Calculated properties

Within HISS, Si-site Bi (Bi_Si) in low quartz (SiO2) (spin state with total moment 1 μB for defect charge 0 and 0 μB for defect charge -1) is found to have a mass-weighted displacement ΔQ between the charge states (0/-1) of 14.86 amu^½ Å and a largest displacement of an atom between the charge states (0/-1) of 1.65 Å.
Within r2SCAN+rVV10, trisilylamine adsorbed on bare MgO(100) (coverage 0.71 per nm², intact) (remark: at best metastable, as a reacted form is lower in r2SCAN+rVV10) is found to have a deformation energy of the surface of 0.53 eV, a deformation energy of the adsorbate of 2.95 eV, an interaction energy of the deformed adsorbate and surface of -4.74 eV and a nonlocal dispersion term of the adsorption energy of -0.47 eV.